Simulation summary

michenerite (BiPdTe), r2SCAN-optimized geometry by r²SCAN + spin-orbit coupling (remark: without dispersion, so weakly bound layers or chains may lie too far apart) → ballistic conductance per area (across the (001) plane) 0.348 ×10¹⁵ S/m², ballistic conductance per area (across the (110) plane) 0.323 ×10¹⁵ S/m², ballistic conductance per area (across the (111) plane) 0.325 ×10¹⁵ S/m²
amorphous Al2O3/amorphous InGaZnO4 heterostructure, Ga atom (bonded to 5 O at 1.86 to 2.02 Å; 0.9 Å into the amorphous InGaZnO4 from the interface) in a stack by HSE (remark: one small model of the interface) → intrinsic-atomic-orbital (IAO) charge of Ga (ground state) 1.11 e
OH-terminated α-Al2O3(0001) with 15.3 bridging OH nm⁻², band of the Si-O stretch of O bonded to two Al and Si (mixed with the skeletal bend at Si bonded to three C and O; one mode per cell) at the reacting site after the step O-H* + SiMe3(NMe2) → O-SiMe3* + HNMe2, 1.4 nm² per periodic cell by GGA-PBEsol (remark: the product may have lower forms) → mean length of the stretching bonds 1.671 Å
a Si dangling bond (backed by three C) with added O near the interface of SiO2 on the polar faces of 4H-SiC, 0.8 Å into the 4H-SiC from interface 1, the Si face, (0001), of 4H-SiC against SiO2 by HISS (remark: one site in one model; a lower structure may be missing; the passivant also bonds to other atoms; the defect moves or rebonds away from this site; the same calculation in HSE06 missed its lab check) → transition level above valence band of 4H-SiC (+1/-1) 0.91 eV
a Si dangling bond (backed by two Ge and one O) near the interface of HfO2/SiO2 on Si0.75Ge0.25(001) strained to Si, 0.4 Å into the Si0.75Ge0.25 from interface 4, the lower (001) face of Si0.75Ge0.25 against SiO2, Fermi level at the VBM of Si0.75Ge0.25, against H2 molecules by HISS (remark: one site in one model; not checked against measurements) → formation energy from the H-passivated site (charge +1) 1.39 eV, formation energy from the H-passivated site (charge 0) 1.45 eV, formation energy from the H-passivated site (charge -1) 2.49 eV
ZrO2(-111) (monoclinic, clean surface), surface O atom (bonded to 2 Zr, and to Cl of the adsorbate; 0.1 Å above the adsorbate-free surface's top heavy atom) beside reacted Cl2 (split into Cl (on O) and Cl (on Zr)), adsorbate coverage of 0.75 per nm² by r²SCAN on r²SCAN+rVV10 geometries (remark: other products may be lower) → Bader charge of O (ground state) -0.93 e
gaseous InMe2(NCMe), name: (acetonitrile)dimethylindium by ωB97M-V//ωB97X-D3(BJ) (remark: not checked against measurements) → adiabatic electron affinity (the anion is in loosely held pieces) 1.30 eV
InGaZnO4 in P2/m, Se on O's site, with its cations ordered, on the O site with 1 Ga + 3 In neighbours at a mean 2.15 Å, net spin 1 μB at charge +3 and 0 μB at charge +2, in a metastable form at charge +2 by DD-r²SCAN (remark: it has rearranged away from the named sites; one charge is never the lowest (negative U); an unsure charge correction; one vibration describes it poorly; such barriers missed their lab check, and real ones can be far lower) → classical capture barrier from the configuration-coordinate curves (electron capture at charge +3) 0.30 eV, Marcus capture barrier (electron capture at charge +3) 0.41 eV, classical capture barrier from the configuration-coordinate curves (hole capture at charge +2) 0.00 eV, Marcus capture barrier (hole capture at charge +2) 0.02 eV
the reaction Rh(CH2CHCH2)(CO)2(g) + 2 Al(CH3)2Cl(g) → RhAl(s) + Al(CH3)Cl2(g) + CH3CHCH2(g) + 3/2 C2H2(g) + 2 CO(g) + 5/2 H2(g) by CCSD(T) with measured sublimation enthalpies and rev-vdW-DF2's formation energy of the solid → reaction enthalpy at 298 K 2.15 eV
a-InGaO (In:Ga = 1:2), Ga atom (bonded to 4 O and 1 H; to 5 O without the defect; 1.85 Å from the defect) at an O vacancy holding two H (charge +2; as one H on metal and a hydroxyl; the missing O was bonded to 4 Ga; nearest metals Ga at 1.8 Å, Ga at 2.0 Å, Ga at 2.2 Å, Ga at 2.2 Å and Ga at 3.3 Å) by r²SCAN (remark: not checked against measurements; a learned potential made the glass; without the cell's charged background, about 0.2 eV higher per unit of positive charge; with the core hole its sign may differ) → initial-state Ga 1s binding-energy shift (relative to its element's mean in the defect-free film) 0.50 eV, initial-state Ga 1s binding-energy shift (relative to the same atom without the defect) 0.44 eV
Si0.5Ge0.5(100)-(2×1), with one H on each dimer atom, after adsorbing 4.9 HCl per nm², 1.23 nm² cell by r²SCAN+rVV10 (remark: a rebuilt layer, which a real surface needn't reach; from a provisional projection; one random arrangement of the alloy) → mean Cl-Si ICOHP (added Cl bonded to 1 Si) -7.27 eV, mean Cl-Si bond order ICOBI (added Cl bonded to 1 Si) 0.90
Cu2ZnGeTe4 in #121, r2SCAN-optimized geometry by GGA-PBEsol (remark: without dispersion, so weakly bound layers or chains may lie too far apart; its Fermi surface is small, so slight doping could change this greatly; it has a gap, or nearly one, in some functional, so may be no metal) → ballistic conductance per area (across the (001) plane) 0.0383 ×10¹⁵ S/m², ballistic conductance per area (across the (100) plane) 0.0406 ×10¹⁵ S/m², ballistic conductance per area (across the (110) plane) 0.0407 ×10¹⁵ S/m², ballistic conductance per area (across the (101) plane) 0.0407 ×10¹⁵ S/m², ballistic conductance per area (across the (111) plane) 0.0406 ×10¹⁵ S/m²
HiPr-amd adsorbed on Co/Si-terminated CoSi(100), HiPr-amd: N,N'-diisopropylacetamidine by r²SCAN+rVV10//rev-vdW-DF2 (remark: the same calculation in rev-vdW-DF2 missed its lab check; the slab's lower magnetic state isn't used) → adsorption energy (negative if bound) -2.27 eV, formation energy (against CH4(g), NH3(g) and H2(g)) 5.33 eV
(N2)_i in a-InZnO (In:Zn = 1:3), adjacent to a void, where the charge 0 state is an N2 molecule with one N bound to Zn (2.27 Å) and one bound to no metal, Fermi energy at the conduction band edge, relative to gaseous N2 by HISS (remark: a learned potential made the glass; not checked against measurements; without dispersion; one site in one model) → formation energy (charge 0) 1.50 eV
wz-Ga0.75Sc0.25N with a cation-site Lu concentration of 8.33%, no applied stress, one quasirandom Ga32Sc12Lu4N48 supercell, single-domain homogeneous reversal by way of the h-BN-type structure by r²SCAN (remark: not checked against measurements) → switching barrier 224.5 meV per formula unit, energy of the reversed state relative to the start, with the dopants left in place 7.3 meV per formula unit, spontaneous polarization (half the charge switched along c) 114.6 μC/cm²
AlCpCl2 adsorbed on Al-terminated Al3Ta(110) by detailed balance with unit sticking on rev-vdW-DF2 (remark: this method missed its lab check on binding energies) → log10 of the desorption rate constant in s⁻¹ (200 °C) -7.7, log10 of the desorption rate constant in s⁻¹ (300 °C) -3.3, log10 of the desorption rate constant in s⁻¹ (400 °C) -0.2